Relaxed structures from a DFT study of the reaction Ca* + HfCl4(g) → [1 Hf in Ca's place, with 2 Cl adsorbed]* + CaCl2(g) at a top Ca atom (originally bonded to 5 O) on bare CaO(100)

They can include metastable forms and reference structures, such as a clean host or a free molecule. Learned potentials proposed many of the starting structures, and made any amorphous part.

A slab (Ca47Cl2HfO48), relaxed in r2SCAN+rVV10 with the first 24 atoms held:
98
Lattice="12.1866 0 0 4.6871 11.2492 0 0 0 27.5" pbc="T T F"
O 0 0.001 6.023
Ca 9.844 0.47 6
O 7.499 0.938 6.024
Ca 5.157 1.407 6
O 2.812 1.876 6.024
Ca 12.656 2.345 6
O 10.311 2.813 6.023
Ca 7.969 3.282 6
O 5.623 3.75 6.023
Ca 3.282 4.218 6.001
O 13.123 4.688 6.023
Ca 10.781 5.157 6.001
O 8.436 5.625 6.024
Ca 6.093 6.094 6
O 3.749 6.563 6.024
Ca 13.593 7.032 6
O 11.249 7.5 6.023
Ca 8.906 7.969 6
O 6.562 8.437 6.024
Ca 4.219 8.906 6.001
O 14.061 9.375 6.024
Ca 11.718 9.844 6
O 9.374 10.313 6.023
Ca 7.031 10.781 6
O 5.16 1.402 8.35
O 12.653 2.345 8.33
O 7.971 3.295 8.346
O 3.283 4.224 8.33
Ca 8.44 5.625 8.346
O 6.11 6.093 8.348
O 4.218 8.906 8.347
O 7.035 10.779 8.35
Ca 0.002 0.002 8.368
O 9.838 0.468 8.352
Ca 7.497 0.933 8.368
Ca 2.81 1.874 8.365
Ca 10.318 2.807 8.363
Ca 5.617 3.744 8.359
Ca 13.129 4.685 8.363
O 10.765 5.162 8.355
Ca 3.742 6.566 8.363
O 13.592 7.031 8.351
Ca 11.259 7.501 8.367
O 8.905 7.956 8.354
Ca 6.557 8.45 8.366
Ca 14.064 9.372 8.374
O 11.715 9.844 8.356
Ca 9.372 10.321 8.368
Ca 7.963 3.266 10.722
O 5.642 3.748 10.747
Ca 3.272 4.204 10.742
Ca 10.822 5.139 10.748
Ca 6.068 6.095 10.718
Ca 8.906 7.986 10.728
Ca 9.854 0.474 10.763
O 7.499 0.943 10.792
Ca 5.13 1.425 10.773
O 2.817 1.873 10.755
Ca 12.672 2.355 10.752
O 10.292 2.819 10.753
O 13.118 4.691 10.764
O 3.762 6.579 10.768
Ca 13.591 7.002 10.78
O 11.248 7.496 10.777
O 6.567 8.439 10.768
Ca 4.222 8.913 10.76
O 14.058 9.373 10.787
Ca 11.721 9.834 10.761
O 9.375 10.304 10.795
Ca 7.025 10.809 10.78
O 4.683 11.239 10.77
O 8.432 5.629 10.913
O 12.578 2.335 12.98
O 8.01 3.537 13.007
O 3.376 4.29 12.971
O 10.493 5.214 13.026
O 6.331 6.055 12.994
O 8.855 7.722 13.009
Ca 12.192 0.027 13.143
O 9.806 0.483 13.096
Ca 7.494 0.895 13.125
O 5.193 1.408 13.102
Ca 10.323 2.82 13.145
Hf 8.426 5.627 13.08
Ca 3.723 6.564 13.123
O 13.583 7.002 13.109
Ca 6.561 8.44 13.148
O 4.228 8.881 13.091
Ca 14.066 9.366 13.139
O 11.689 9.831 13.096
Ca 9.372 10.368 13.133
O 7.056 10.757 13.106
Ca 5.618 3.759 13.153
Ca 11.252 7.474 13.153
Ca 2.789 1.922 13.327
Ca 13.261 4.595 13.345
Cl 1.947 3.249 15.623
Cl 8.338 5.654 15.568

A slab (Ca47Cl2HfO48), relaxed in r2SCAN+rVV10 with the first 24 atoms held:
98
Lattice="12.1866 0 0 4.6871 11.2492 0 0 0 27.5" pbc="T T F"
O 0 0.001 6.023
Ca 9.844 0.47 6
O 7.499 0.938 6.024
Ca 5.157 1.407 6
O 2.812 1.876 6.024
Ca 12.656 2.345 6
O 10.311 2.813 6.023
Ca 7.969 3.282 6
O 5.623 3.75 6.023
Ca 3.282 4.218 6.001
O 13.123 4.688 6.023
Ca 10.781 5.157 6.001
O 8.436 5.625 6.024
Ca 6.093 6.094 6
O 3.749 6.563 6.024
Ca 13.593 7.032 6
O 11.249 7.5 6.023
Ca 8.906 7.969 6
O 6.562 8.437 6.024
Ca 4.219 8.906 6.001
O 14.061 9.375 6.024
Ca 11.718 9.844 6
O 9.374 10.313 6.023
Ca 7.031 10.781 6
O 9.837 0.467 8.329
O 5.157 1.404 8.348
O 12.66 2.349 8.329
Ca 8.439 5.622 8.344
O 13.594 7.029 8.348
Ca 0 0.001 8.366
Ca 7.501 0.935 8.364
Ca 2.808 1.872 8.368
Ca 10.317 2.805 8.357
O 7.968 3.298 8.352
Ca 5.622 3.745 8.366
O 3.283 4.224 8.353
Ca 13.127 4.685 8.364
O 10.765 5.164 8.352
O 6.109 6.091 8.354
Ca 3.746 6.57 8.368
Ca 11.255 7.501 8.366
O 8.902 7.953 8.354
Ca 6.555 8.449 8.368
O 4.22 8.902 8.35
Ca 14.066 9.378 8.368
O 11.713 9.844 8.353
Ca 9.37 10.319 8.368
O 7.035 10.778 8.35
Ca 9.865 0.485 10.75
O 10.307 2.819 10.725
Ca 7.996 3.252 10.745
Ca 10.798 5.12 10.744
Ca 6.078 6.099 10.729
Ca 8.908 7.985 10.728
O 7.482 0.949 10.773
Ca 5.151 1.413 10.755
O 2.826 1.875 10.769
Ca 12.633 2.329 10.75
O 5.63 3.753 10.772
Ca 3.28 4.212 10.756
O 13.122 4.708 10.773
O 3.761 6.562 10.792
Ca 13.588 7.038 10.754
O 11.245 7.496 10.771
O 6.565 8.433 10.774
Ca 4.222 8.938 10.783
O 14.057 9.363 10.768
Ca 11.726 9.842 10.755
O 9.371 10.302 10.793
Ca 7 10.79 10.783
O 4.688 11.248 10.757
O 8.441 5.62 10.925
O 9.749 0.453 12.98
O 12.706 2.425 12.98
O 8.019 3.533 13.035
O 10.531 5.206 13.034
O 6.345 6.039 13.008
O 8.86 7.718 13.007
Ca 7.506 0.896 13.124
O 5.182 1.416 13.088
Ca 2.791 1.88 13.14
Ca 5.631 3.755 13.144
O 3.308 4.253 13.091
Ca 13.16 4.665 13.123
Hf 8.447 5.612 13.091
Ca 3.702 6.583 13.128
O 13.574 7.01 13.088
Ca 11.243 7.496 13.144
O 4.227 8.867 13.106
Ca 14.065 9.398 13.139
O 11.677 9.832 13.091
Ca 9.374 10.36 13.128
O 7.065 10.757 13.106
Ca 6.56 8.441 13.158
Ca 12.151 0.053 13.335
Ca 10.36 2.742 13.379
Cl 11.298 1.327 15.633
Cl 8.401 5.691 15.576

A slab (Ca47Cl2HfO48), relaxed in r2SCAN+rVV10 with the first 24 atoms held:
98
Lattice="12.1866 0 0 4.6871 11.2492 0 0 0 27.5" pbc="T T F"
O 0 0.001 6.023
Ca 9.844 0.47 6
O 7.499 0.938 6.024
Ca 5.157 1.407 6
O 2.812 1.876 6.024
Ca 12.656 2.345 6
O 10.311 2.813 6.023
Ca 7.969 3.282 6
O 5.623 3.75 6.023
Ca 3.282 4.218 6.001
O 13.123 4.688 6.023
Ca 10.781 5.157 6.001
O 8.436 5.625 6.024
Ca 6.093 6.094 6
O 3.749 6.563 6.024
Ca 13.593 7.032 6
O 11.249 7.5 6.023
Ca 8.906 7.969 6
O 6.562 8.437 6.024
Ca 4.219 8.906 6.001
O 14.061 9.375 6.024
Ca 11.718 9.844 6
O 9.374 10.313 6.023
Ca 7.031 10.781 6
O 9.839 0.469 8.33
O 7.969 3.299 8.344
Ca 8.44 5.628 8.334
O 6.109 6.087 8.344
O 4.217 8.903 8.33
Ca 0.003 0.003 8.368
Ca 7.497 0.926 8.36
O 5.156 1.404 8.353
Ca 2.807 1.872 8.386
O 12.657 2.351 8.351
Ca 10.321 2.802 8.361
Ca 5.613 3.742 8.365
O 3.279 4.221 8.353
Ca 13.137 4.681 8.365
O 10.772 5.161 8.359
Ca 3.737 6.566 8.36
O 13.591 7.022 8.352
Ca 11.26 7.507 8.375
O 8.906 7.96 8.358
Ca 6.554 8.45 8.361
Ca 14.062 9.375 8.368
O 11.709 9.846 8.351
Ca 9.373 10.328 8.365
O 7.037 10.78 8.352
Ca 9.845 0.472 10.749
O 10.3 2.826 10.743
Ca 7.965 3.206 10.703
Ca 10.846 5.12 10.725
Ca 6.021 6.121 10.703
Ca 8.897 8.044 10.724
O 6.57 8.423 10.742
Ca 4.221 8.907 10.75
O 0.014 0.011 10.755
O 7.494 0.947 10.774
Ca 5.164 1.413 10.785
O 2.809 1.874 10.798
Ca 12.632 2.331 10.792
O 5.627 3.753 10.764
Ca 3.29 4.224 10.785
O 13.12 4.687 10.804
O 3.755 6.556 10.774
Ca 13.615 7.037 10.778
O 11.239 7.494 10.78
O 14.041 9.361 10.751
Ca 11.732 9.862 10.777
O 9.372 10.309 10.804
Ca 7.009 10.765 10.792
O 8.476 5.652 10.85
Hf 8.443 5.63 12.846
O 8.017 3.628 12.93
O 6.431 6.006 12.93
O 9.857 0.423 12.981
O 4.181 8.938 12.981
O 5.175 1.414 13.103
O 12.637 2.378 13.119
O 3.295 4.235 13.103
O 10.512 5.217 13.062
O 13.557 6.998 13.107
Ca 11.261 7.508 13.135
O 8.858 7.698 13.062
Ca 14.082 9.39 13.138
O 11.674 9.824 13.106
O 7.055 10.751 13.118
Ca 16.849 11.235 13.144
Ca 2.81 1.874 13.158
Ca 5.645 3.765 13.179
Ca 13.172 4.662 13.153
Ca 9.369 10.366 13.153
Ca 7.532 0.879 13.315
Ca 10.236 2.748 13.333
Ca 3.707 6.617 13.316
Ca 6.472 8.394 13.333
Cl 8.659 1.983 15.545
Cl 5.158 7.233 15.546

A slab (Ca47Cl2HfO48), relaxed in r2SCAN+rVV10 with the first 24 atoms held:
98
Lattice="12.1866 0 0 4.6871 11.2492 0 0 0 27.5" pbc="T T F"
O 0 0.001 6.023
Ca 9.844 0.47 6
O 7.499 0.938 6.024
Ca 5.157 1.407 6
O 2.812 1.876 6.024
Ca 12.656 2.345 6
O 10.311 2.813 6.023
Ca 7.969 3.282 6
O 5.623 3.75 6.023
Ca 3.282 4.218 6.001
O 13.123 4.688 6.023
Ca 10.781 5.157 6.001
O 8.436 5.625 6.024
Ca 6.093 6.094 6
O 3.749 6.563 6.024
Ca 13.593 7.032 6
O 11.249 7.5 6.023
Ca 8.906 7.969 6
O 6.562 8.437 6.024
Ca 4.219 8.906 6.001
O 14.061 9.375 6.024
Ca 11.718 9.844 6
O 9.374 10.313 6.023
Ca 7.031 10.781 6
O 5.159 1.404 8.35
O 3.282 4.22 8.332
Ca 8.438 5.625 8.338
O 13.591 7.03 8.335
O 8.896 7.952 8.343
O 11.716 9.849 8.332
O 7.032 10.777 8.35
Ca 0.004 0 8.38
O 9.845 0.476 8.352
Ca 7.501 0.925 8.358
Ca 2.808 1.871 8.371
O 12.656 2.347 8.354
Ca 10.327 2.81 8.371
O 7.975 3.294 8.352
Ca 5.614 3.743 8.364
Ca 13.133 4.688 8.363
O 10.765 5.159 8.366
O 6.106 6.089 8.365
Ca 3.732 6.571 8.363
Ca 11.258 7.505 8.36
Ca 6.55 8.446 8.368
O 4.221 8.905 8.35
Ca 14.067 9.375 8.37
Ca 9.373 10.323 8.359
Ca 7.958 3.218 10.703
Ca 3.265 4.231 10.744
Ca 6 6.109 10.734
O 11.216 7.499 10.734
Ca 8.927 8.036 10.704
Ca 11.716 9.828 10.748
O 0.003 0.005 10.797
Ca 9.859 0.461 10.764
O 7.508 0.959 10.772
Ca 5.144 1.389 10.77
O 2.813 1.861 10.77
Ca 12.674 2.362 10.79
O 10.313 2.834 10.782
O 5.65 3.753 10.755
O 13.118 4.692 10.773
Ca 10.875 5.175 10.755
O 3.749 6.565 10.775
Ca 13.576 7.036 10.777
O 6.558 8.419 10.774
Ca 4.208 8.891 10.791
O 14.077 9.39 10.757
O 9.371 10.305 10.772
Ca 7.038 10.777 10.782
O 8.429 5.591 10.875
Hf 8.43 5.618 12.868
O 8.789 7.624 12.929
O 8.022 3.535 13.045
O 3.34 4.179 12.967
O 13.512 7.079 13.014
O 11.762 9.902 12.984
O 9.839 0.515 13.094
Ca 7.505 0.886 13.128
O 5.199 1.424 13.097
Ca 2.822 1.884 13.146
O 12.654 2.385 13.117
Ca 10.34 2.814 13.136
Ca 5.595 3.744 13.13
O 10.46 5.217 13.09
O 6.38 6.009 13.073
O 4.236 8.872 13.115
Ca 14.039 9.371 13.14
O 7.049 10.76 13.094
Ca 6.571 8.441 13.163
Ca 4.695 11.245 13.158
Ca 3.607 6.564 13.348
Ca 11.209 7.585 13.344
Ca 9.416 10.364 13.307
Ca 13.272 4.714 13.36
Cl 9.997 8.929 15.533
Cl 2.422 5.574 15.645
